r2SCAN on r2SCAN+rVV10 geometries run on α-cristobalite SiO2(101) with 4.9 single silanols per nm², O atom (in C8H23OSb2Si2; bonded to C and Sb; accepting an H bond from O) of the adsorbed product of the step O-Sb(OEt)2* + Sb(SiMe3)3 → O-Sb(OEt)(Sb(SiMe3)2)* + SiMe3(OEt) (earlier: Sb(OEt)3 binds at O-H and loses OEt as EtOH), coverage 0.61 per nm² (remark: the product may have lower forms) finished: Bader effective charge of oxygen in the ground state = -1.18 e